First-principles data

arsenic diffusion via Si⁰–Si²⁺–O at the -1.2% strained Si(001)/SiO2 interface (model A, entry 32, d(Si–Si) = 2.36 Å, ∠Si–O–Si = 142°) by HSE06 (VASP, on relaxed structures) -> formation energy with the atom's chemical potential taken in crystalline Si 2.95 eV, total-energy change for the migration step 0.00830 eV
Xe hop via O-Si⁴⁺-O (Si(111)/SiO2 interface, model A, around site 22, ∠Si-O-Si 141°/128°, strain -2.4%) by PET-MAD (a learned potential) -> formation energy with the atom's chemical potential taken in crystalline Si -7.02 eV, total-energy change for the migration step -0.0919 eV
N hopping along Ge(for Si⁰)-Ge(for Si¹⁺)-S(for O) at a Si(111)/SiO2 interface, model A (entry 19: Si-Si 2.30 Å, Si-O-Si 135°) by PET-MAD (a learned potential) -> formation energy with the atom's chemical potential taken in crystalline Si -0.407 eV, hopping barrier 1.91 eV
Si diffusion at the SiO2/Si(001) interface via the O–Si⁴⁺–O path (model A, hop around site 29, ∠Si–O–Si = 148° and 165°) by r2SCAN (CP2K, relaxed, arrangements: 3) -> formation energy with the atom's chemical potential taken in crystalline Si 3.27 eV, total-energy change for the migration step 1.36 eV
Sb jump between two O neighbors of Si⁴⁺ around site 105 in oxygen-deficient amorphous SiO2 (one O vacancy, Si-O-Si = 144° and 167°) by HSE06 (CP2K, on relaxed structures) -> formation energy with the atom's chemical potential taken in crystalline Si 3.12 eV, total-energy change for the migration step -0.599 eV
H migration along the O–Si⁴⁺–O path at a thick, rough Si(001)/SiO2 interface under -1.5% strain (model A, around site 45, Si–O–Si angles 156° and 132°) by PET-MAD (a learned potential) -> formation energy with the atom's chemical potential taken in crystalline Si -0.236 eV, hopping barrier 1.12 eV
Ge migration along Si⁰–Ge–CH2 (Ge substituting for Si³⁺ and CH2 for O) at the Si(110)/SiO2 interface (model G, entry 7, Si–Si distance 2.42 Å, Si–O–Si angle 128°) under +4.0% strain by PET-MAD (a learned potential) -> formation energy with the atom's chemical potential taken in crystalline Si 1.86 eV, total-energy change for the migration step 0.228 eV
Pb migration along the Si⁰-Si¹⁺-O path at the Si(110)/SiO2 interface (model C, entry 47: Si-Si bond length 2.35 Å, Si-O-Si bond angle 141°) under a strain of +3.2% by PET-MAD (a learned potential) -> formation energy with the atom's chemical potential taken in crystalline Si 3.55 eV, total-energy change for the migration step -2.85 eV